anti-Ruddlesden-Popper Sr4Sb2O (space group I4/mmm)
functional: RPBE
enthalpy of formation: -1.68 eV/atom

CsGeI₂Br (space group P4/mmm)
functional: DFT-r2SCAN
enthalpy of formation: -1.13 eV/atom

niobium molybdenum nitride (NbMoN₂) (space group P6̄)
functional: DFT-PBEsol
enthalpy of formation: -0.86 eV/atom

ordered Hf₀.₅Zr₀.₅N (space group P6̄m2)
functional: PW91
enthalpy of formation: -1.95 eV/atom

HfTi₂C₂N (space group P3̄m1)
functional: PET-OMAD-S (machine-learned potential)
enthalpy of formation: -1.29 eV/atom

Li2SbNbO6 (space group R-3)
functional: SCAN
remark: doubtful: it includes the strain energy of another functional's geometry
enthalpy of formation: -2.37 eV/atom

Y₂SiGeO₇ (space group Cm)
functional: DFT-PBEsol
enthalpy of formation: -3.02 eV/atom

TaZr₂C₂Si (space group P3m1)
functional: rev-vdW-DF2
remark: doubtful: it includes the strain energy of another functional's geometry
enthalpy of formation: -0.84 eV/atom

ordered InP₀.₂₅As₀.₇₅ (space group Cmmm)
functional: SevenNet-l3i5 (machine-learned potential)
enthalpy of formation: -0.05 eV/atom

bismuth indium gallium oxide (BiIn₂GaO₆) (space group R3)
functional: DFT-r2SCAN
remark: doubtful: it includes the strain energy of another functional's geometry
enthalpy of formation: -1.65 eV/atom

HfZr₅C₃N₃ (space group Cm)
functional: DFT-r2SCAN
enthalpy of formation: -1.60 eV/atom

tungsten tantalum silicide (WTaSi₄) (space group Cmme)
functional: DFT-PBE
enthalpy of formation: -0.38 eV/atom

vanadium hafnium molybdenum selenide (V₂HfMoSe₈) (space group Cmmm)
functional: DFT (LDA)
remark: doubtful: it includes the strain energy of another functional's geometry
enthalpy of formation: -0.59 eV/atom

lithium bismuth gallium oxide (Li₂BiGaO₄) (space group P3̄m1)
functional: DFT (LDA)
enthalpy of formation: -1.75 eV/atom

rutile molybdenum dioxide (space group P4₂/mnm)
functional: DFT (LDA)
remark: doubtful: it includes the strain energy of another functional's geometry
enthalpy of formation: -2.15 eV/atom
observed: formation enthalpy -130 kcal/mol (tetragonal, TiO2 type, 298 K)

PbHgS2 (space group R3m)
functional: optB88-vdW
enthalpy of formation: -0.33 eV/atom

hafnium titanium tantalum silicide (HfTi₂TaSi₈) (space group Pm)
functional: DFT-PBEsol
enthalpy of formation: -0.58 eV/atom

Au₉In₂Sn intermetallic (space group P3̄m1)
functional: SCAN
remark: doubtful: it includes the strain energy of another functional's geometry
enthalpy of formation: -0.07 eV/atom

HfWSi₂O₈ (space group C2/m)
functional: PBE+D3(BJ)
enthalpy of formation: -2.52 eV/atom

ordered ZrS₁.₅Se₀.₅ (space group R3m)
functional: PET-OMat-S (machine-learned potential)
remark: doubtful: it includes the strain energy of another functional's geometry
enthalpy of formation: -1.31 eV/atom

RhCoCuNi intermetallic (space group C2)
functional: AM05
remark: doubtful: it includes the strain energy of another functional's geometry
enthalpy of formation: 0.15 eV/atom

ordered Sn₀.₂₅Ge₀.₇₅Te (space group Cmmm)
functional: SCAN
remark: doubtful: it includes the strain energy of another functional's geometry
enthalpy of formation: -0.07 eV/atom

cadmium tantalum oxide (CdTaO₃) (space group Pm3̄m)
functional: DFT-PBEsol
enthalpy of formation: -2.00 eV/atom

barium titanium tantalum oxide (Ba₂TiTaO₆) (space group P4/mmm)
functional: RPBE
remark: doubtful: it includes the strain energy of another functional's geometry
enthalpy of formation: -2.80 eV/atom

ordered BeTe₀.₇₅Se₀.₂₅ (space group P4̄3m)
functional: PET-OMAD-S (machine-learned potential)
enthalpy of formation: -0.44 eV/atom

pyrochlore cadmium pyroniobate
functional: MACE-MPA-0 (machine-learned potential)
enthalpy of formation: -2.19 eV/atom

Hf₂ZrCN₂ (space group I4mm)
functional: DFT-PBEsol
enthalpy of formation: -1.70 eV/atom

tantalum vanadium niobium sulfide (TaVNb₂S₁₀) (space group Cm)
functional: BLYP
enthalpy of formation: -0.76 eV/atom

GeSi7 (space group Pm)
functional: DFT-PBEsol
enthalpy of formation: 0.01 eV/atom

HgNO₃ (mercurous nitrate) (space group R3m)
functional: DFT-r2SCAN
enthalpy of formation: -0.15 eV/atom

GeGaInTe4 (space group I-4m2)
functional: MACE-MPA-0 (machine-learned potential)
enthalpy of formation: -0.10 eV/atom

CoPd intermetallic (space group Pm3̄m)
functional: DFT-r2SCAN
remark: doubtful: it includes the strain energy of another functional's geometry
enthalpy of formation: 0.05 eV/atom